First-principles data

- GeBi2SeTe3 in R3m: PBE calculated bandgap energy 0.32 eV
- InAlN2(110) surface in I-42d, 5.0 Å thick film: PBE0@PBE calculated bandgap energy 2.51 eV [experiment: Al0.5In0.5N (alloy, wurtzite, P63mc): optical gap = 2.56 eV (film, sputtered on sapphire, degenerate n-type 10^20-10^21 cm-3, Burstein-Moss shifted)]
- chalcopyrite copper gallium selenide(110) surface, 10.0 Å thick film: PBE calculated bandgap energy 0.91 eV [experiment: bulk CuGaSe2 (chalcopyrite, I-42d): band gap = 1.7 eV (direct)]
- Sc2InN3, slab model of the (001) surface, thickness ≈ 10 Å, indexed as {110} in the underlying cubic cell: HSE06 calculated bandgap energy 1.63 eV